Computed values

| Crystal | Case | Functional | Remark | Shortest B-W distance [Å] | Bader charge of the B solute [e] | Expansion normal to the boundary, relative to the clean one [Å] |
|---|---|---|---|---|---|---|
| B at the Σ5 (210)[001] symmetric tilt grain boundary in bcc W | substituting for W, 1.11 solute atoms per nm² | r2SCAN meta-GGA | the solute changed the boundary's structure | 2.30 | -1.19 | -0.08 |